Pa2Ru6P (No. 225)
functional: r²SCAN
Drude plasma frequency: 4.87 eV
Fermi-surface rms average of v_F: 5.55 ×10⁵ m/s
ρ·λ: 11.9 ×10⁻¹⁶ Ω m²

Ca2Ir3Ga (No. 166)
functional: r²SCAN
Drude plasma frequency: 3.37 eV
Fermi-surface rms average of v_F: 3.53 ×10⁵ m/s
ρ·λ: 16.9 ×10⁻¹⁶ Ω m²
minimum plasma energy ħω_p: 3.08 eV
maximum plasma frequency: 3.87 eV
electrical resistivity times electron mean free path (ρ·λ) for transport along the best axis: 15.6 ×10⁻¹⁶ Ω m²

Sc6Bi5Sb (No. 12)
functional: r2SCAN+rVV10
Drude plasma frequency: 2.56 eV
Fermi-surface rms average of v_F: 6.63 ×10⁵ m/s
ρ·λ: 50.9 ×10⁻¹⁶ Ω m²
minimum plasma energy ħω_p: 2.52 eV
maximum plasma frequency: 2.60 eV
electrical resistivity times electron mean free path (ρ·λ) for transport along the best axis: 49.4 ×10⁻¹⁶ Ω m²

ordered Ba0.2Ca0.8Pd (No. 123)
functional: r²SCAN
Drude plasma frequency: 3.18 eV
Fermi-surface rms average of v_F: 5.59 ×10⁵ m/s
ρ·λ: 29.9 ×10⁻¹⁶ Ω m²
minimum plasma energy ħω_p: 3.09 eV
maximum plasma frequency: 3.35 eV
electrical resistivity times electron mean free path (ρ·λ) for transport along the best axis: 29.4 ×10⁻¹⁶ Ω m²